Computed values

MoCr2Al (space group Fm-3m); r²SCAN (remark: doubtful); E_f: -0.1 eV/atom
K2HfCl2I4 (space group C2/m); r²SCAN; E_f: -1.8 eV/atom
In2SnTe (space group I-42d); r²SCAN; E_f: -0.2 eV/atom
Zr4SiGe3Te2Se2 (space group Fmm2); r²SCAN; E_f: -1.0 eV/atom
W3Mn (space group Cmmm); GGA-PBEsol; E_f: 0.1 eV/atom
Ta4AuC2As (space group P-6m2); optB88-vdW (remark: doubtful: it includes the strain energy of another functional's geometry); E_f: -0.6 eV/atom
In3AlAsSb3 (space group Cm); PBEsol+D3(BJ) (remark: doubtful: it includes the strain energy of another functional's geometry); E_f: 0.0 eV/atom
ordered CdS0.2Se0.8 (space group R3m); SCAN (remark: doubtful: it includes the strain energy of another functional's geometry); E_f: -0.7 eV/atom
Au2AgGa (space group R-3m); HSE; E_f: -0.1 eV/atom
LuInOSe2 (space group P4/nmm); GGA-PBEsol; E_f: -1.7 eV/atom
Mg3Zn3S4Te2 (space group P3m1); HSE (remark: doubtful: it includes the strain energy of another functional's geometry); E_f: -1.0 eV/atom
Cu6InSb (space group P-6m2); HSE (remark: doubtful: it includes the strain energy of another functional's geometry); E_f: 0.0 eV/atom